one adsorbed antimony atom at a step with a triangular microfacet (B type) on the (111) surface of copper
functional: RPBE
remark: not checked against measurements
energy change on adsorbing a free atom at the step's foot (negative if bound): -3.251 eV

lone Hf adatom at a step of Au(100) whose edge runs along a close-packed row
functional: DFT-PBEsol
remark: the same calculation in r2SCAN+rVV10 missed its lab check on metal adatoms; the adatom is metastable, as it's lower once it enters or rearranges the surface
energy change on adsorbing a free atom at the step's foot (negative if bound): -6.948 eV